Computed values

## Rh4Ge5 (space group P-4c2)
r2SCAN+rVV10 results
atomic volume: 15.8 Å³ per atom

## Cu<sub>3</sub>Mn<sub>3</sub>Te<sub>8</sub> (space group R-3m)
r2SCAN+rVV10 results
atomic volume: 24.8 Å³ per atom

## La<sub>8</sub>Hf<sub>15</sub>Ir<sub>16</sub>Au (space group P-4m2)
r²SCAN results
atomic volume: 22.3 Å³ per atom

## DyCuIn (space group F-43m)
r²SCAN results
atomic volume: 22.7 Å³ per atom